When thiourea (thiocarbamide) (space group Pnma, orthorhombic) (+2.4% uniaxial strain along [001], other dimensions held) is calculated with HSE06+D3 (remark: doubtful: the cell may not be fully relaxed), the energy relative to the unstrained cell is -0.225 meV/atom and the uniaxial stress, positive in tension is 0.244 GPa. We ran MACE-MPA-0 (machine-learned potential) on cubic Fe2 Ga1 Ti1 (space group Fm-3m, cubic) (+1.5% biaxial strain in the (001) plane, other dimensions held) and found that its energy relative to the unstrained cell is 6.633 meV/atom and its mean in-plane stress, positive in tension is 5.416 GPa. We ran r2SCAN on orthorhombic Ba3 O7 Ti2 (space group Imm2, orthorhombic) (-2% biaxial strain in the (010) plane) and found that its energy relative to the unstrained cell is 8.893 meV/atom and its mean in-plane stress, positive in tension is -5.093 GPa. When MgPb3S2SeTe (space group I4mm) (+1.6% uniaxial strain along [110]) is calculated with CHGNet 0.3.0 (machine-learned potential), the energy relative to the unstrained cell is 0.376 meV/atom and the uniaxial stress, positive in tension is 0.262 GPa. When tetragonal In2 Mg5 Pd1 (space group I4/mmm, tetragonal) (+1% biaxial strain in the (001) plane) is calculated with CHGNet 0.3.0 (machine-learned potential), the energy relative to the unstrained cell is 0.232 meV/atom and the mean in-plane stress, positive in tension is 0.178 GPa. When Sr2IrPtSi2 (space group P-4m2) (+5.4% shear strain between [100] and [001]) is calculated with PET-OMat-S (machine-learned potential), the energy relative to the unstrained cell is 4.388 meV/atom and the shear stress is 0.511 GPa. We ran PBEsol on Ti3MoAl2 (space group P-3m1) (-1.5% uniaxial strain along [0001]) and found that its energy relative to the unstrained cell is 2.822 meV/atom and its uniaxial stress, positive in tension is -3.792 GPa. When Nb5Ir4Pd (space group P4/mmm) (-2% uniaxial strain along [001]) is calculated with MACE-MPA-0 (machine-learned potential), the energy relative to the unstrained cell is 6.396 meV/atom and the uniaxial stress, positive in tension is -6.303 GPa. When hexagonal Ni1 Ru7 (space group P-6m2, hexagonal) (-0.5% biaxial strain in the (10-10) plane) is calculated with GFN1-xTB (tight binding), the energy relative to the unstrained cell is 0.547 meV/atom and the mean in-plane stress, positive in tension is -1.856 GPa. When tetragonal Cd1 Pb3 S1 Se3 (space group P4mm, tetragonal) (-1% biaxial strain in the (001) plane) is calculated with PET-OMat-S (machine-learned potential), the energy relative to the unstrained cell is 2.127 meV/atom and the mean in-plane stress, positive in tension is -1.246 GPa. We ran PET-OMat-S (machine-learned potential) on hexagonal C40 titanium disilicide (+1.5% uniaxial strain along [1-100]) and found that its energy relative to the unstrained cell is 2.351 meV/atom and its uniaxial stress, positive in tension is 3.515 GPa. We ran PET-MAD-S 1.6 (machine-learned potential) on hexagonal N8 Pb3 Si3 (space group P-6, hexagonal) (+1.6% biaxial strain in the (0001) plane, other dimensions held) and found that its energy relative to the unstrained cell is 4.569 meV/atom and its mean in-plane stress, positive in tension is 3.276 GPa. We ran SevenNet-0 (machine-learned potential) on Ge5Se7 (space group C2/m) (+3% uniaxial strain along [100], other dimensions held) and found that its energy relative to the unstrained cell is 2.465 meV/atom and its uniaxial stress, positive in tension is 1.001 GPa. When MoPd7 (space group I4/mmm) (-2.25% biaxial strain in the (100) plane, other dimensions held) is calculated with MEAM (force field), the energy relative to the unstrained cell is 22.45 meV/atom and the mean in-plane stress, positive in tension is -11.58 GPa. We ran PET-MAD-S 1.6 (machine-learned potential) on orthorhombic Nb1 Pd1 Si1 (space group Pnma, orthorhombic) (+2% uniaxial strain along [100], other dimensions held) and found that its energy relative to the unstrained cell is 4.817 meV/atom and its uniaxial stress, positive in tension is 5.019 GPa. We ran PET-OMat-S (machine-learned potential) on tetragonal Al3 Co1 Mn2 (space group P4/mmm, tetragonal) (+3% biaxial strain in the (001) plane) and found that its energy relative to the unstrained cell is 11.17 meV/atom and its mean in-plane stress, positive in tension is 3.269 GPa.